First-principles data

formula	space group	case	theory	result	lab value
calcium palladium fluoride (CaPdF4)	I4/mcm	-	DFT-r2SCAN	elastic shear modulus 35 GPa; Young's modulus (Y) 92 GPa	-
Sc3Sn	P63/mmc	(0001) surface	DFT-r2SCAN	WF 3.70 eV	-
chrysoberyl-type Cr2BeO4	-	-	DFT-r2SCAN	maximum atomic magnetic moment μ_max 2.44 μ_B; spontaneous magnetization 0.00 T; energy by which FM order is favored over the best competing order -24 meV per magnetic atom	ordered moment 1.55 μB (for Cr, 4.2 K, Cr I site)
strontium iron platinum oxide (Sr4FePtO8)	Cmmm	-	DFT-r2SCAN	bulk elastic modulus 126 GPa	-